Calculated properties

Sc4Ag4Al3Ga in Imm2; PBEsol (remark: doubtful: the cell and its end members may not have kept one structure); ScAgGa–ScAgAl mixing energy (P-6m2 endmembers as reference): -1.059 meV per atom
Sc2Ag2AlGa in Amm2; optPBE-vdW (remark: doubtful: the cell and its end members may not have kept one structure); ScAgGa–ScAgAl mixing energy (P-6m2 endmembers as reference): -0.410 meV per atom